{"formula": "gas-phase reaction Hf(NHtBu)(NMe2)3 → Hf(NH2)(NMe2)3 + Me2C=CH2", "xc": "CCSD(T)//PBE0-D3(BJ)", "remark": "not checked against measurements", "enthalpy of activation, ΔH‡, at T = 298 K for one step [kJ mol⁻¹]": 292.2}
{"formula": "the gas-phase oxygen transfer RhCl(CO) + N2O → RhOCl(CO) + N2", "xc": "ωB97M-V//ωB97X-D3(BJ)", "remark": "this method missed its lab check on activation energies", "enthalpy of activation at 298 K (triplet pathway, from separated reactants) [kJ mol⁻¹]": 91.4}
{"formula": "gas-phase reaction AlH3(NEtMe2) → AlH(NEtMe2) + H2", "xc": "CCSD(T)//PBE0-D3(BJ)", "remark": "not checked against measurements", "enthalpy of activation, ΔH‡, at T = 298 K for one step [kJ mol⁻¹]": 268.1}
{"formula": "oxidative addition PtCl₂(CO)(g) + CH₄(g) → PtH(CH₃)Cl₂(CO)(g)", "xc": "ωB97M-V//ωB97X-D3(BJ)", "remark": "this method missed its lab check on activation energies", "activation enthalpy at 298 K relative to the separated reactants on the singlet surface [kJ mol⁻¹]": 41.5}
{"formula": "addition reaction MoO₂Br₂ + CH₃OH → MoO(CH₃O)(OH)Br₂ in the gas phase", "xc": "PBE0-D3(BJ)//ωB97X-D3(BJ)", "remark": "not checked against measurements", "activation enthalpy at 298 K relative to the separated reactants on the singlet surface [kJ mol⁻¹]": 58.5}
{"formula": "gas-phase reaction Sb(NMe2)3 → SbH(NMe2)2 + MeN=CH2", "xc": "PBE0-D3(BJ)", "remark": "not checked against measurements", "enthalpy of activation, ΔH‡, at T = 298 K for one step [kJ mol⁻¹]": 225.6, "ΔS‡ (298 K, 1 bar), one step [J/(mol K)]": 2}
{"formula": "the gas-phase reaction HCl + cyclo[NHSiH2NHSiH2] → NH2SiH2NHSiH2Cl", "case": "second reactant: a molecular model of a silazane ring of two Si; surface modeled: silicon nitride", "xc": "ωB97M-V//ωB97X-D3(BJ)", "remark": "not checked against measurements; a structure keeps a stray imaginary mode", "activation enthalpy at 298 K relative to the separated reactants on the singlet surface [kJ mol⁻¹]": 17.3}
{"formula": "gas-phase abstraction SiH(N(CH3)2)3 + OH → Si(N(CH3)2)3 + H2O", "xc": "PW6B95-D3(BJ)//ωB97X-D3(BJ)", "remark": "the same calculation in ωB97M-V missed its lab check on activation energies", "enthalpy barrier at 298 K with respect to the free reactants on the doublet potential energy surface [kJ mol⁻¹]": -23.7}
{"formula": "gas-phase reaction SiCl3(CH2CH2CH3) + cyclo[OSiH2OSiH2OSiH2] → SiCl2(CH2CH2CH3)(OSiH2OSiH2OSiH2Cl)", "case": "second reactant: a molecular model of a siloxane ring of three Si; surface modeled: silica", "xc": "PBE0-D3(BJ)//ωB97X-D3(BJ)", "remark": "not checked against measurements; part of the path wasn't followed, so the barrier may be higher", "activation enthalpy at 298 K relative to the separated reactants on the singlet surface [kJ mol⁻¹]": 109.6}
{"formula": "the gas-phase reaction Mo(Me-amd)3 + H2 → MoH(Me-amd)2 + HMe-amd", "case": "Me-amd: N,N'-dimethylacetamidinato", "xc": "r²SCAN-D4//PBE0-D3(BJ)", "remark": "not checked against measurements; oxidative addition wasn't searched", "single-step enthalpy of the transition state relative to separated reactants at 298 K [kJ mol⁻¹]": 143.3}
{"formula": "gas-phase reaction Hdmap → CH3N(CH3)CH2CHCH2 + H2O", "case": "Hdmap: 1-dimethylamino-2-propanol", "xc": "PBE0-D3(BJ)", "remark": "the same calculation in ωB97M-V missed its lab check on main-group barriers", "ΔH‡ at 298 K for one step [kJ mol⁻¹]": 268.2, "entropy of activation at 298 K and 1 bar for a single step [J/(mol K)]": -2}
{"formula": "gas-phase reaction HfCl4 + SiH3OH → Hf(OSiH3)Cl3 + HCl", "case": "second reactant: a molecular model of a lone silanol, in its smallest model; surface modeled: silica", "xc": "PW6B95-D3(BJ)//ωB97X-D3(BJ)", "remark": "not checked against measurements", "activation enthalpy at 298 K relative to the separated reactants on the singlet surface [kJ mol⁻¹]": -4.5}
{"formula": "the gas-phase addition MoO2Cl2 + SiH4 → MoH(O)(SiH3O)Cl2", "xc": "ωB97M-V//ωB97X-D3(BJ)", "remark": "not checked against measurements", "activation enthalpy at 298 K relative to the separated reactants on the singlet surface [kJ mol⁻¹]": 87.3}
{"formula": "the gas-phase reaction MgMe2 + NH3 → MgMe(NH2) + CH4", "xc": "CCSD(T)//PBE0-D3(BJ)", "remark": "not checked against measurements; the barrier from the reactants' complex may be much higher", "single-step enthalpy of the transition state relative to separated reactants at 298 K [kJ mol⁻¹]": 14.4}
{"formula": "gas-phase reaction Ba(dmap)2 + H2O → Ba(OH)(dmap) + Hdmap", "case": "dmap: 1-dimethylamino-2-propoxo", "xc": "ωB97M-V//PBE0-D3(BJ)", "remark": "not checked against measurements; the saddle lies below the separated products; the reactants first form a complex; the barrier from the reactants' complex may be much higher", "single-step enthalpy of the transition state relative to separated reactants at 298 K [kJ mol⁻¹]": -75.9, "single-step Gibbs energy of the transition state relative to separated reactants at 298 K and 1 bar [kJ mol⁻¹]": -32, "single-step Gibbs energy of the transition state relative to separated reactants at 500 K and 1 bar [kJ mol⁻¹]": -1, "single-step Gibbs energy of the transition state relative to separated reactants at 700 K and 1 bar [kJ mol⁻¹]": 29}
{"formula": "gas-phase reaction Ti(CH3CH(CH3)O)4 → Ti(CH3CH(CH2)O)(CH3CH(CH3)O)2 + CH3CH(CH3)OH", "xc": "optB88-vdW//PBE0-D3(BJ)", "remark": "the same calculation in ωB97M-V missed its lab check on main-group barriers; the saddle lies below the separated products", "ΔH‡ at 298 K for one step [kJ mol⁻¹]": 190.2}
{"formula": "gas-phase reaction SiH2Br2 + H2O → SiHBr2(OH) + H2", "xc": "CCSD(T)//PBE0-D3(BJ)", "remark": "not checked against measurements; the barrier from the reactants' complex may be much higher", "single-step enthalpy of the transition state relative to separated reactants at 298 K [kJ mol⁻¹]": 143.2}
{"formula": "gas-phase reaction InI3 + H2S → InI2(SH) + HI", "xc": "r²SCAN-D4//PBE0-D3(BJ)", "remark": "not checked against measurements; the saddle lies below the separated products; the barrier from the reactants' complex may be much higher", "single-step enthalpy of the transition state relative to separated reactants at 298 K [kJ mol⁻¹]": 23.2}
{"formula": "the gas-phase protolysis Pt(CH3)2(cod) + N2H4 → Pt(NH2NH)(CH3)(cod) + CH4", "case": "cod: 1,5-cyclooctadiene", "xc": "r²SCAN-D4//ωB97X-D3(BJ)", "remark": "the same calculation in ωB97M-V missed its lab check on activation energies", "activation enthalpy at 298 K relative to the separated reactants on the singlet surface [kJ mol⁻¹]": 128.3}
{"formula": "gas-phase reaction Si(iPr)Cl3 → SiHCl3 + propene", "xc": "ωB97M(2)//PBE0-D3(BJ)", "remark": "not checked against measurements", "enthalpy of activation, ΔH‡, at T = 298 K for one step [kJ mol⁻¹]": 350.2}
{"formula": "homogeneous gas-phase protolytic reaction between Rh(CH₂CHCH₂)₃ and H₂O₂ producing Rh(CH₂CHCH₂)₂(OOH) and CH₃CHCH₂", "xc": "r²SCAN-D4//ωB97X-D3(BJ)", "remark": "the same calculation in ωB97M-V missed its lab check on activation energies; the saddle lies below the separated products", "activation enthalpy at 298 K relative to the separated reactants on the singlet surface [kJ mol⁻¹]": 12.5}
{"formula": "metathesis reaction Ga(CH₃)₃ + SiCl₄ → Ga(CH₃)₂Cl + SiCl₃CH₃ in the gas phase", "xc": "r²SCAN-D4//ωB97X-D3(BJ)", "remark": "not checked against measurements", "activation enthalpy at 298 K relative to the separated reactants on the singlet surface [kJ mol⁻¹]": 97.7}
{"formula": "the gas-phase abstraction Ru(EtCp)(dmpd) + CH3 → Ru(CH3C(CH2)CHC(CH2)CH2)(EtCp) + CH4", "case": "dmpd: 2,4-dimethylpentadienyl", "xc": "ωB97M-V//ωB97X-D3(BJ)", "remark": "this method missed its lab check on activation energies", "enthalpy barrier at 298 K with respect to the free reactants on the doublet potential energy surface [kJ mol⁻¹]": 44.8}
{"formula": "gas-phase reaction MoBr4 + NH3 → MoBr3(NH2) + HBr", "xc": "PBE0-D3(BJ)", "remark": "not checked against measurements; the barrier from the reactants' complex may be much higher", "single-step enthalpy of the transition state relative to separated reactants at 298 K [kJ mol⁻¹]": 60.6, "ΔS_act at 298 K, 1 bar (one step, reactants at infinite separation) [J/(mol K)]": -131}
{"formula": "gas-phase reaction Si(CH3)3(OH) → Si(CH3)2(O) + CH4", "xc": "optB88-vdW//PBE0-D3(BJ)", "remark": "the same calculation in ωB97M-V missed its lab check on main-group barriers", "ΔH‡ at 298 K for one step [kJ mol⁻¹]": 235.6}
{"formula": "gas-phase reaction Al(CH3CH(CH2)CH3)2(acac) → Al(CH3C(O)CHC(CH2)O)(CH3CH(CH2)CH3) + CH3CH(CH3)CH3", "case": "acac: acetylacetonate", "xc": "ωB97M(2)//PBE0-D3(BJ)", "remark": "the same calculation in ωB97M-V missed its lab check on main-group barriers", "ΔH‡ at 298 K for one step [kJ mol⁻¹]": 225.1}
{"formula": "the gas-phase silylation BCl3 + Si2H6 → BCl2SiH3 + SiH3Cl", "xc": "PW6B95-D3(BJ)//ωB97X-D3(BJ)", "remark": "not checked against measurements", "activation enthalpy at 298 K relative to the separated reactants on the singlet surface [kJ mol⁻¹]": 139.3}
{"formula": "gas-phase reaction Ru(C6H6) + Si(OH)(NH2)3 → RuH(OSi(NH2)3)(C6H6)", "case": "second reactant: a molecular model of a silanol on nitride; surface modeled: silicon nitride", "xc": "PBE0-D3(BJ)//ωB97X-D3(BJ) (ωB97X-V for some structures)", "remark": "not checked against measurements; another of the model's groups binds in the highest saddle, which may lie too low", "activation enthalpy at 298 K relative to the separated reactants on the singlet surface [kJ mol⁻¹]": -73.1}
{"formula": "gas-phase reaction SiH2(NHtBu)2 → SiH2(NH2)(NHtBu) + Me2C=CH2", "xc": "ωB97M-V//PBE0-D3(BJ)", "remark": "not checked against measurements", "enthalpy of activation, ΔH‡, at T = 298 K for one step [kJ mol⁻¹]": 300.0, "activation Gibbs energy ΔG‡ at 298 K and 1 bar for a single step [kJ mol⁻¹]": 301, "activation Gibbs energy ΔG‡ at 500 K and 1 bar for a single step [kJ mol⁻¹]": 302, "activation Gibbs energy ΔG‡ at 700 K and 1 bar for a single step [kJ mol⁻¹]": 303}
{"formula": "formation of SiHCl₂ and H₂ from SiH₂Cl₂ and a free H atom via gas-phase abstraction", "xc": "PW6B95-D3(BJ)//ωB97X-D3(BJ)", "remark": "the same calculation in ωB97M-V missed its lab check on activation energies", "enthalpy barrier at 298 K with respect to the free reactants on the doublet potential energy surface [kJ mol⁻¹]": 4.6}
{"formula": "addition reaction MoOCl₄ + HI → Mo(OH)Cl₄I in the gas phase", "xc": "ωB97M-V//ωB97X-D3(BJ)", "remark": "not checked against measurements", "activation enthalpy at 298 K relative to the separated reactants on the singlet surface [kJ mol⁻¹]": 123.8}
{"formula": "the gas-phase reaction Te(NEtMe)2 + H2O → Te(NEtMe)(OH) + HNEtMe", "xc": "r²SCAN-D4//PBE0-D3(BJ)", "remark": "not checked against measurements; the barrier from the reactants' complex may be much higher", "single-step enthalpy of the transition state relative to separated reactants at 298 K [kJ mol⁻¹]": 14.8}